DFT results

With r²SCAN+rVV10, we obtain for C15H13N3 (space group P-1) an electron band mass of 8.10 m0.
With r²SCAN, we obtain for Ta4NbMo5 (space group P4/mmm) a colour parameter L* of 77, a CIELAB a* of 3, a CIE 1976 b* coordinate of 1 and a CIELAB chroma of 3.
Calculations on NaPb2RhO6 (space group R3) with r²SCAN yield a Rh–O nearest-neighbor distance of 1.97 angstrom, a Pb–O nearest-neighbor distance of 2.18 angstrom and a Na–O nearest-neighbor distance of 2.24 angstrom.
With r²SCAN+U, we obtain for GdCrSeO6 (space group P-31c) an avg. Bader charge (Gd) of 2.30 e, an avg. Bader charge (Cr) of 1.89 e, an avg. Bader charge (Se) of 2.91 e and an avg. Bader charge (O) of -1.18 e.
Calculations on Y6CTe3Se2 (space group C2/m) with r²SCAN+rVV10 yield a ρλ along the worst axis of 42.4 ×10⁻¹⁶ Ω m².
With r²SCAN, we obtain for Ti5MoC6 (space group C2/m) (remark: metallic, and in good metals electrons carry most of the heat) a B/G ratio of 1.36, a v_l of 9.99 km/s, a shear wave velocity of 6.09 km/s, an average elastic wave velocity v_m of 6.73 km/s, a Debye characteristic temperature of 926 K and a minimal lattice thermal conductivity (k_min) of 2.6 W m-1 K-1.
Calculations on Y3SbSe (space group Pnma) with r²SCAN+rVV10 yield an ω_p of 1.79 eV, a Fermi velocity v_F (rms) of 2.51 ×10⁵ m/s, a ρ_0λ product of 40.7 ×10⁻¹⁶ Ω m², an ω_p,min of 1.23 eV, a highest plasma frequency ω_p in any direction of 2.13 eV and an electrical resistivity times electron mean free path (ρ·λ) for transport along the best axis of 30.5 ×10⁻¹⁶ Ω m².
Calculations on Ta4CTe8 (space group Pbam) with r²SCAN+rVV10 yield a Fermi-level DOS including spin-orbit effects of 0.32 per eV per atom.